DFT results

We ran DFT-r2SCAN on Li3Y3ZrSe8 [R-3m] and found that its volume per atom is 24.3 Å3/atom.
We ran DFT-r2SCAN on FePd6Au2 [C2/m, no. 12] and found that its volume per atom is 15.2 Å3/atom.
When Ni2VBO6 [Pnma, no. 62] is calculated with r2SCAN+U, the volume per atom is 9.1 Å3/atom.
We ran DFT-r2SCAN on La2MnRh2 [Immm, no. 71] and found that its volume per atom is 22.2 Å3/atom.